Compound	System	Method	Remark	Result
OH⁻-induced Si-H bond rupture in the SiH(GeH3)2-H cluster of SiGe, with N(CH3)4⁺, in water	3 further explicit waters, etchant at 1 mol/L, its parts already together, associative path	ωB97M-V/SMD//B3LYP-D4	this method missed its lab check; no saddle was found, so a constrained structure stands in for it	electronic energy of the silicon–hydrogen bond cleavage transition state (TS2) referenced to the infinitely separated reactants 12.6 kJ mol⁻¹
the aqueous cleavage of the Si-Ge bond of SiH2-Ge on an edge of a ten-atom cage cut from silicon and capped with H, as on a (100) face, with Si elsewhere (a cluster model of SiGe) by HF	3 further explicit waters, etchant at 1 mol/L, associative path	ωB97M-V/SMD//B3LYP-D4	this method missed its lab check; no saddle was found, so a constrained structure stands in for it	electronic energy of the silicon–germanium bond cleavage transition state (TS2) referenced to the infinitely separated reactants 44.7 kJ mol⁻¹